Q: What does DFT-r2SCAN give for GaZn₇La₂ (P-4m2)?
A: The electrons per atom (filled shells, La 5d) is 2.8, the band centre from the Fermi level (filled shells, La 5d) is -1.85 eV, the electrons per atom (filled shells, La 4f) is 0.2, the band centre from the Fermi level (filled shells, La 4f) is -1.40 eV, the electrons per atom (filled shells, Zn 3d) is 10 and the band centre from the Fermi level (filled shells, Zn 3d) is -7.27 eV.

Q: What does DFT-r2SCAN give for Mg₂SrSi₂ (P2₁/m)?
A: The electrons per atom (filled shells, Si 3p) is 4.0 and the band centre from the Fermi level (filled shells, Si 3p) is -2.34 eV.

Task: estimate the r²SCAN+rVV10 result for ZnCdTeSe (Cc).
Answer: electrons per atom (filled shells, Te 5p) 5.1, band centre from the valence band top (filled shells, Te 5p) -2.04 eV, electrons per atom (filled shells, Se 4p) 5.2 and band centre from the valence band top (filled shells, Se 4p) -2.61 eV

Q: What does r²SCAN+rVV10 give for BaHCl₃ (P2₁/c)?
A: The electrons per atom (filled shells, Ba 5p) is 6.0, the band centre from the valence band top (filled shells, Ba 5p) is -10.43 eV, the electrons per atom (filled shells, H 1s) is 0.5, the band centre from the valence band top (filled shells, H 1s) is -5.22 eV, the electrons per atom (filled shells, Cl 3p) is 5.6 and the band centre from the valence band top (filled shells, Cl 3p) is -1.20 eV.

Task: estimate the DFT-r2SCAN result for Cd₄OF₆ (P4₂/nmc).
Answer: electrons per atom (filled shells, Cd 4d) 10, band centre from the valence band top (filled shells, Cd 4d) -5.59 eV, electrons per atom (filled shells, O 2p) 5.3, band centre from the valence band top (filled shells, O 2p) -0.89 eV, electrons per atom (filled shells, F 2p) 5.8 and band centre from the valence band top (filled shells, F 2p) -2.77 eV

Q: What does DFT-r2SCAN give for LaTeF (P-6m2)?
A: The electrons per atom (filled shells, Te 5p) is 4.5, the band centre from the valence band top (filled shells, Te 5p) is -1.62 eV, the electrons per atom (filled shells, F 2p) is 5.5 and the band centre from the valence band top (filled shells, F 2p) is -5.82 eV.

Q: What does DFT-r2SCAN give for Sr3Pd2Al4 (C2/m)?
A: The electrons per atom (filled shells, Pd 4d) is 9.5, the band centre from the Fermi level (filled shells, Pd 4d) is -3.40 eV, the electrons per atom (filled shells, Al 3p) is 2.5 and the band centre from the Fermi level (filled shells, Al 3p) is -1.93 eV.

Task: estimate the DFT-r2SCAN result for half-Heusler MnCoTe.
Answer: electrons per atom (filled shells, Te 5p) 4.4 and band centre from the Fermi level (filled shells, Te 5p) -5.15 eV

Task: estimate the DFT-r2SCAN result for RhZr₃O (Cmcm).
Answer: electrons per atom (filled shells, Zr 4d) 2.9, band centre from the Fermi level (filled shells, Zr 4d) -2.23 eV, electrons per atom (filled shells, Rh 4d) 8.2, band centre from the Fermi level (filled shells, Rh 4d) -3.18 eV, electrons per atom (filled shells, O 2p) 4.9 and band centre from the Fermi level (filled shells, O 2p) -6.98 eV

Task: estimate the r²SCAN+rVV10 result for OsLa₆Cs₄Br₁₃ (P-1).
Answer: electrons per atom (filled shells, Os 5d) 6.7, band centre from the valence band top (filled shells, Os 5d) -2.56 eV, electrons per atom (filled shells, Br 4p) 5.5 and band centre from the valence band top (filled shells, Br 4p) -5.34 eV

Q: What does DFT-r2SCAN give for Pb₂IO₇P (P2₁/c)?
A: The electrons per atom (filled shells, Pb 6s) is 1.9, the band centre from the valence band top (filled shells, Pb 6s) is -4.98 eV, the electrons per atom (filled shells, Pb 6p) is 0.8, the band centre from the valence band top (filled shells, Pb 6p) is -3.29 eV, the electrons per atom (filled shells, P 3p) is 1.0 and the band centre from the valence band top (filled shells, P 3p) is -4.84 eV.

Q: What does r²SCAN+rVV10 give for C₇H₈BrNO₂ (P2₁/c)?
A: The electrons per atom (filled shells, N 2p) is 3.9, the band centre from the valence band top (filled shells, N 2p) is -7.75 eV, the electrons per atom (filled shells, Br 4p) is 5.7 and the band centre from the valence band top (filled shells, Br 4p) is -0.43 eV.

Task: estimate the r²SCAN+rVV10 result for UY₃K₄Se₈ (R-3m).
Answer: electrons per atom (filled shells, Se 4p) 4.9 and band centre from the valence band top (filled shells, Se 4p) -3.51 eV

Q: What does DFT-r2SCAN give for GaZnZrSc (F-43m)?
A: The electrons per atom (filled shells, Sc 3d) is 2.0, the band centre from the Fermi level (filled shells, Sc 3d) is -1.69 eV, the electrons per atom (filled shells, Zr 4d) is 3.4, the band centre from the Fermi level (filled shells, Zr 4d) is -1.95 eV, the electrons per atom (filled shells, Zn 3d) is 9.9 and the band centre from the Fermi level (filled shells, Zn 3d) is -7.53 eV.

Task: estimate the DFT-r2SCAN result for SnAu₄La₂Ge₃ (P-4m2).
Answer: electrons per atom (filled shells, Sn 5s) 1.5, band centre from the Fermi level (filled shells, Sn 5s) -7.59 eV, electrons per atom (filled shells, Sn 5p) 2.7, band centre from the Fermi level (filled shells, Sn 5p) -3.60 eV, electrons per atom (filled shells, Ge 4s) 1.5 and band centre from the Fermi level (filled shells, Ge 4s) -8.75 eV

Task: estimate the DFT-r2SCAN result for AgSc₂ (Cmcm).
Answer: electrons per atom (filled shells, Sc 3d) 1.9, band centre from the Fermi level (filled shells, Sc 3d) -1.08 eV, electrons per atom (filled shells, Ag 4d) 9.7 and band centre from the Fermi level (filled shells, Ag 4d) -5.31 eV

Task: estimate the DFT-r2SCAN result for Sn₄PtSr (Cmcm).
Answer: electrons per atom (filled shells, Pt 5d) 9.1, band centre from the Fermi level (filled shells, Pt 5d) -3.99 eV, electrons per atom (filled shells, Sn 5s) 1.6, band centre from the Fermi level (filled shells, Sn 5s) -7.23 eV, electrons per atom (filled shells, Sn 5p) 2.7 and band centre from the Fermi level (filled shells, Sn 5p) -3.27 eV

Q: What does DFT-r2SCAN give for Th3HgC (Pm-3m)?
A: The electrons per atom (filled shells, C 2p) is 2.9 and the band centre from the Fermi level (filled shells, C 2p) is -2.66 eV.

Q: What does DFT-r2SCAN give for Nb₂Hf₃Ge₃ (P6₃/mcm)?
A: The electrons per atom (filled shells, Hf 5d) is 3.1, the band centre from the Fermi level (filled shells, Hf 5d) is -2.45 eV, the electrons per atom (filled shells, Nb 4d) is 4.3, the band centre from the Fermi level (filled shells, Nb 4d) is -2.50 eV, the electrons per atom (filled shells, Ge 4s) is 1.2 and the band centre from the Fermi level (filled shells, Ge 4s) is -9.64 eV.

Task: estimate the DFT-r2SCAN result for ReNaK₂Cs₂O₆ (C2/m).
Answer: electrons per atom (filled shells, O 2p) 5.0 and band centre from the valence band top (filled shells, O 2p) -1.59 eV

Q: What does r²SCAN+rVV10 give for CuAg₂Br₂Cl (Cmc2₁)?
A: The electrons per atom (filled shells, Cl 3p) is 5.6 and the band centre from the valence band top (filled shells, Cl 3p) is -4.81 eV.

Q: What does DFT-r2SCAN give for Ga₂AgSr₃ (Cmmm)?
A: The electrons per atom (filled shells, Ag 4d) is 9.9, the band centre from the Fermi level (filled shells, Ag 4d) is -4.87 eV, the electrons per atom (filled shells, Ga 4s) is 1.7, the band centre from the Fermi level (filled shells, Ga 4s) is -5.73 eV, the electrons per atom (filled shells, Ga 4p) is 2.7 and the band centre from the Fermi level (filled shells, Ga 4p) is -1.16 eV.

Task: estimate the r²SCAN+rVV10 result for MgIO₃Cl (Cmce).
Answer: electrons per atom (filled shells, I 5p) 2.2, band centre from the valence band top (filled shells, I 5p) -5.48 eV, electrons per atom (filled shells, Cl 3p) 5.7, band centre from the valence band top (filled shells, Cl 3p) -1.12 eV, electrons per atom (filled shells, O 2p) 5.0 and band centre from the valence band top (filled shells, O 2p) -2.78 eV

Q: What does r²SCAN+rVV10 give for NpY₂Rb₃Se₆ (C2/m)?
A: The electrons per atom (filled shells, Rb 4p) is 6.0, the band centre from the valence band top (filled shells, Rb 4p) is -11.55 eV, the electrons per atom (filled shells, Y 4d) is 1.7, the electrons per atom (filled shells, Np 6d) is 1.9, the electrons per atom (filled shells, Np 5f) is 4.2 and the band centre from the valence band top (filled shells, Np 5f) is -0.32 eV.